Crystal  Space group  Theory  Electronic DOS in a window of about ±0.2 eV centered on the Fermi energy [states/eV per atom]
CoPtSi2  Pmc21, #26  DFT-LDA  0.232